compound	space group	case	method	remark	result
W2Ir9Pt	No. 123	neutral antisite W on the Ir sublattice (site 3 of 4), 48-atom cell	HLE17	-	electronic DOS in a window of about ±0.4 eV centered on the Fermi energy 0.772 states/eV per atom
Sr2Rh4BiSb3	No. 21	As atom occupying a Sb lattice site (5-fold site), 1 in 9	r2SCAN meta-GGA	-	electronic DOS in a window of about ±0.4 eV centered on the Fermi energy 0.637 states/eV per atom
TaSi2	No. 153	-	r2SCAN meta-GGA	-	electronic DOS in a window of about ±0.4 eV centered on the Fermi energy 0.283 states/eV per atom
ZrTi2N3	No. 164	-	r²SCAN+D3(BJ)-ATM	-	electronic DOS in a window of about ±0.4 eV centered on the Fermi energy 0.378 states/eV per atom
CaPd4In2	P42/mnm	-	HSE06 hybrid DFT	-	electronic DOS in a window of about ±0.4 eV centered on the Fermi energy 0.382 states/eV per atom
HfTiP	No. 157	neutral vacancy on the P sublattice (next to 3 Hf and 6 Ti), 27-atom cell	HSE06 hybrid DFT	-	electronic DOS in a window of about ±0.4 eV centered on the Fermi energy 0.359 states/eV per atom
La8As5P	I-4	-	HSE06 hybrid DFT	-	electronic DOS in a window of about ±0.4 eV centered on the Fermi energy 0.752 states/eV per atom
Fe5Co	No. 123	-	mBEEF	-	electronic DOS in a window of about ±0.4 eV centered on the Fermi energy 0.655 states/eV per atom; near-E_F spin polarization -26.81 %; highest spin moment of any atom 2.728 Bohr magnetons
TaSn3S2Se6	No. 156	-	optB86b-vdW	-	electronic DOS in a window of about ±0.4 eV centered on the Fermi energy 0.225 states/eV per atom
MoPtNi4	No. 216	Co atom occupying a Ni lattice site, 1 in 16	r2SCAN meta-GGA	-	electronic DOS in a window of about ±0.4 eV centered on the Fermi energy 0.944 states/eV per atom
V3C	No. 59	neutral vacancy on the C sublattice, 32-atom cell	HSE06 hybrid DFT	-	electronic DOS in a window of about ±0.4 eV centered on the Fermi energy 0.479 states/eV per atom
ScCuAlSn	Pmmm	-	rev-vdW-DF2	-	electronic DOS in a window of about ±0.4 eV centered on the Fermi energy 0.373 states/eV per atom
BaAgAlH6	F-43m	Zn substituting for Al, 1 in 4	DFT (PBEsol)	-	electronic DOS in a window of about ±0.4 eV centered on the Fermi energy 0.102 states/eV per atom
D019 Ti3Sn	No. 194	Pb atom occupying a Sn lattice site, 25% Pb	AM05	-	electronic DOS in a window of about ±0.4 eV centered on the Fermi energy 1.226 states/eV per atom
PtNi3Al4	I4/mmm	neutral Al vacancy (next to 6 Al, 6 Ni and 2 Pt), 32-atom cell	HSE06 hybrid DFT	-	electronic DOS in a window of about ±0.4 eV centered on the Fermi energy 0.315 states/eV per atom
Y2PdGa7	No. 115	neutral antisite Ga on the Y sublattice, 30-atom cell	optB88-vdW	-	electronic DOS in a window of about ±0.4 eV centered on the Fermi energy 0.317 states/eV per atom
V-phase Sc2AlSi2	-	-	SCAN+rVV10	-	electronic DOS in a window of about ±0.4 eV centered on the Fermi energy 0.342 states/eV per atom
Sc2V2GeSi	P4mm	-	r2SCAN meta-GGA	-	electronic DOS in a window of about ±0.4 eV centered on the Fermi energy 0.619 states/eV per atom; near-E_F spin polarization 12.59 %; highest spin moment of any atom 0.266 Bohr magnetons
YPd2Si2	No. 139	Pt atom occupying a Pd lattice site, 10% Pt	DFT-LDA	-	electronic DOS in a window of about ±0.4 eV centered on the Fermi energy 0.496 states/eV per atom
PbO2	Pnma	Pd substituting for Pb, 1 in 8	HSE06 hybrid DFT	doubtful: the average over energy may be far from the value at the Fermi level itself, and can even change the other way	electronic DOS in a window of about ±0.4 eV centered on the Fermi energy 0.011 states/eV per atom
A15 V3Pt	-	Zr atom occupying a vanadium lattice site, 1 in 24	r2SCAN meta-GGA	-	electronic DOS in a window of about ±0.4 eV centered on the Fermi energy 1.128 states/eV per atom
Sc6RuCo	No. 139	neutral vacancy on the Co sublattice, 32-atom cell	DFT (PBEsol)	-	electronic DOS in a window of about ±0.4 eV centered on the Fermi energy 1.262 states/eV per atom; near-E_F spin polarization 1.75 %; highest spin moment of any atom 0.201 Bohr magnetons
SrCu2SnSb2	No. 164	neutral vacancy on the Sb sublattice, 24-atom cell	BEEF-vdW	-	electronic DOS in a window of about ±0.4 eV centered on the Fermi energy 0.392 states/eV per atom
MnPd6In	No. 123	Pb atom occupying an In lattice site, 1 in 4	HSE06 hybrid DFT	-	electronic DOS in a window of about ±0.4 eV centered on the Fermi energy 0.452 states/eV per atom; near-E_F spin polarization -28.64 %; cell spin magnetic moment 20.89 Bohr magnetons; highest spin moment of any atom 4.467 Bohr magnetons
Y2Rh3Ge	R-3m	Ca substituting for Y, 1 in 8	rMS-RPBEl	-	electronic DOS in a window of about ±0.4 eV centered on the Fermi energy 0.534 states/eV per atom
Ca2Pt2Ga	P-1	Al substituting for Ga, 1 in 6	HSE06 hybrid DFT	-	electronic DOS in a window of about ±0.4 eV centered on the Fermi energy 0.279 states/eV per atom
NbMo3Fe8	No. 156	-	optPBE-vdW	doubtful	electronic DOS in a window of about ±0.4 eV centered on the Fermi energy 1.284 states/eV per atom; near-E_F spin polarization 7.44 %; highest spin moment of any atom 0.968 Bohr magnetons
ScTiSnN	P63mc	neutral Ti vacancy, 32-atom cell	r2SCAN meta-GGA	-	electronic DOS in a window of about ±0.4 eV centered on the Fermi energy 0.409 states/eV per atom
AuAgIn	I4mm	Mg substituting for In, 11.1% Mg	DFT (PBEsol)	-	electronic DOS in a window of about ±0.4 eV centered on the Fermi energy 0.302 states/eV per atom
TiCoPtAl	No. 119	neutral vacancy on the Pt sublattice, 32-atom cell	LAK	-	electronic DOS in a window of about ±0.4 eV centered on the Fermi energy 0.363 states/eV per atom
Ca2Pt3CuAl4	No. 115	-	DFT-LDA	-	electronic DOS in a window of about ±0.4 eV centered on the Fermi energy 0.507 states/eV per atom
BaPtSi3	No. 107	Ag atom occupying a Pt lattice site, 1 in 5	DFT (PBEsol)	-	electronic DOS in a window of about ±0.4 eV centered on the Fermi energy 0.318 states/eV per atom